DFT (PBEsol) predicts that Mg₂Co₂Ge in No. 127 has a bulk modulus B_0 of 112 GPa.
SevenNet-0 (machine-learned potential) predicts that EuMgBi₂ in No. 139 has a bulk modulus B_0 of 24 GPa.
MACE-MPA-0 (machine-learned potential) gives FeGaZn in No. 47 a bulk modulus B_0 of 107 GPa.
PET-OMat-S (machine-learned potential) gives Mo₅W₄ in No. 164 a bulk modulus B_0 of 270 GPa.
r²SCAN+D3(BJ) gives C16H4F6P2O2 in P-1 a bulk modulus B_0 of 13 GPa.
PET-MAD-S 1.6 (machine-learned potential) gives BaRa2Sc3Si3H3 in R3 a bulk modulus B_0 of 38 GPa.
hybrid DFT (HSE06) predicts that HfOs₄Zn₂Ge in No. 123 has a bulk modulus B_0 of 245 GPa.
MACE-MPA-0 (machine-learned potential) predicts that Co2Pd3Ni in C2/m has a bulk modulus B_0 of 176 GPa.